Simulation summary

formula; system; functional; remark; initial-state O 1s binding-energy shift (relative to its element's mean in the defect-free film) [eV]; initial-state O 1s binding-energy shift (relative to the same atom without the defect) [eV]
InGaZnO₄ in a low-density amorphous state at 5.53 g/cm³; "O atom (bonded to 2 Ga and 2 Zn; to 1 Ga and 2 Zn without the defect; 2.35 Å from the defect) at interstitial H (charge -1; as H on metal; nearest metals Ga at 1.6 Å, Zn at 1.7 Å, Ga at 3.1 Å, Ga at 3.1 Å and Ga at 3.1 Å)"; r2SCAN meta-GGA; "not checked against measurements; a learned potential made the glass; usually not the lowest form at this charge; without the cell's charged background, about 0.2 eV higher per unit of positive charge; with the core hole its sign may differ"; 0.20; -0.15
amorphous In-Ga-Zn-O (In:Ga:Zn = 10:1:1); "O atom (bonded to 3 In and 1 Zn; 3.60 Å from the defect) at an O vacancy (charge 0; the missing O was bonded to 2 In and 1 Ga; nearest metals Ga at 1.8 Å, In at 2.1 Å, In at 2.6 Å, In at 3.1 Å and In at 3.2 Å)"; r2SCAN meta-GGA; "not checked against measurements; a learned potential made the glass; it may ionize in a larger cell; with the core hole its sign may differ"; 0.03; 0.00
amorphous In-Ga-Zn-O (In:Ga:Zn = 3:1:1); "O atom (bonded to 2 In and 1 Ga; to 2 In and 2 Ga without the defect; 3.50 Å from the defect) at an O vacancy (charge +2; the missing O was bonded to 3 In; nearest metals In at 2.2 Å, In at 2.2 Å, In at 2.7 Å, In at 3.4 Å and In at 3.6 Å)"; r2SCAN meta-GGA; "not checked against measurements; a learned potential made the glass; includes a lasting rearrangement of the glass; without the cell's charged background, about 0.2 eV higher per unit of positive charge; with the core hole its sign may differ"; -0.28; -0.24
amorphous InGaO_x (In/Ga = 3/1); "O atom (bonded to 4 In; 2.77 Å from the defect) at interstitial H (charge -1; as a hydroxyl; nearest metals In at 2.5 Å, In at 2.5 Å, In at 2.8 Å, In at 3.0 Å and In at 3.1 Å)"; r2SCAN meta-GGA; "not checked against measurements; a learned potential made the glass; it may ionize in a larger cell; metals trap two of the electrons, and in HSE06 such forms are almost never as stable as charge +1; includes a lasting rearrangement of the glass; without the cell's charged background, about 0.2 eV higher per unit of positive charge; with the core hole its sign may differ"; 0.09; 0.27
amorphous In-Ga-Zn oxide (In:Ga:Zn = 2:1:1); "O atom (neighbours Zn at 1.86 Å (which has 4 O), In at 2.09 Å (5 O), In at 2.11 Å (6 O); 3.68 Å from the defect) at interstitial H (charge -1; as H on metal; nearest metals In at 1.8 Å, Ga at 2.4 Å, In at 2.6 Å, In at 3.2 Å and Zn at 3.4 Å)"; r2SCAN meta-GGA; "not checked against measurements; a learned potential made the glass; usually not the lowest form at this charge; includes a lasting rearrangement of the glass; without the cell's charged background, about 0.2 eV higher per unit of positive charge; with the core hole its sign may differ"; -0.59; -0.47
amorphous InZnO_x (In/Zn = 5/1); "O atom (bonded to 4 In; 2.79 Å from the defect) at interstitial H (charge +1; as a hydroxyl; nearest metals In at 2.5 Å, In at 2.6 Å, In at 2.7 Å, In at 2.9 Å and In at 3.0 Å)"; r2SCAN meta-GGA; "not checked against measurements; a learned potential made the glass; without the cell's charged background, about 0.2 eV higher per unit of positive charge; with the core hole its sign may differ"; 0.07; 0.01
amorphous InZnO_x (In/Zn = 1/3); "O atom (bonded to 4 Zn; 3.99 Å from the defect) at an O vacancy holding two H (charge 0; as two H on metals; the missing O was bonded to 1 In and 3 Zn; nearest metals Zn at 2.1 Å, Zn at 2.1 Å, Zn at 2.3 Å, In at 2.3 Å and Zn at 3.2 Å)"; r2SCAN meta-GGA; "not checked against measurements; a learned potential made the glass; with the core hole its sign may differ"; 0.17; -0.06
amorphous In-Ga-Zn-O (In:Ga:Zn = 1:3:6); "O atom (bonded to 1 Ga and 2 Zn; 2.69 Å from the defect) at an O vacancy holding one H (charge -1; as H on metal; the missing O was bonded to 2 Ga and 2 Zn; nearest metals Ga at 1.3 Å, Zn at 1.8 Å, Zn at 2.0 Å, Zn at 3.1 Å and Ga at 3.6 Å)"; r2SCAN meta-GGA; "not checked against measurements; a learned potential made the glass; metals trap two of the electrons, and in HSE06 such forms are almost never as stable as charge +1; includes a lasting rearrangement of the glass; without the cell's charged background, about 0.2 eV higher per unit of positive charge; with the core hole its sign may differ"; -0.47; 0.01
amorphous In-Ga-Zn-O (In:Ga:Zn = 5:1:3); "O atom (bonded to 4 In; 3.11 Å from the defect) at interstitial H (charge +1; as a hydroxyl; nearest metals Zn at 2.4 Å, In at 2.6 Å, Ga at 2.6 Å, In at 2.8 Å and In at 3.1 Å)"; r2SCAN meta-GGA; "not checked against measurements; a learned potential made the glass; without the cell's charged background, about 0.2 eV higher per unit of positive charge; with the core hole its sign may differ"; 0.32; 0.11
amorphous InGaO_x (In/Ga = 1/1); "O atom (bonded to 3 In; 3.11 Å from the defect) at interstitial H (charge -1; as a hydroxyl; nearest metals Ga at 2.6 Å, In at 2.6 Å, In at 2.6 Å, In at 2.7 Å and In at 3.2 Å)"; r2SCAN meta-GGA; "not checked against measurements; a learned potential made the glass; it may ionize in a larger cell; metals trap two of the electrons, and in HSE06 such forms are almost never as stable as charge +1; without the cell's charged background, about 0.2 eV higher per unit of positive charge; with the core hole its sign may differ"; -0.44; -0.19
amorphous In-Ga-Zn-O (In:Ga:Zn = 4:2:3); "O atom (bonded to 1 In and 3 Zn; 3.74 Å from the defect) at interstitial H (charge -1; as H on metal; nearest metals In at 1.8 Å, Ga at 2.3 Å, Ga at 2.7 Å, Zn at 2.8 Å and Zn at 3.0 Å)"; r2SCAN meta-GGA; "not checked against measurements; a learned potential made the glass; usually not the lowest form at this charge; without the cell's charged background, about 0.2 eV higher per unit of positive charge; with the core hole its sign may differ"; -0.12; 0.16
amorphous In-Ga-Zn oxide (In:Ga:Zn = 2:2:1); "O atom (bonded to 2 In and 1 Ga; 3.63 Å from the defect) at interstitial H (charge +1; as a hydroxyl; nearest metals Ga at 2.3 Å, Zn at 2.5 Å, Zn at 2.9 Å, In at 3.0 Å and In at 3.1 Å)"; r2SCAN meta-GGA; "not checked against measurements; a learned potential made the glass; without the cell's charged background, about 0.2 eV higher per unit of positive charge; with the core hole its sign may differ"; 0.04; 0.00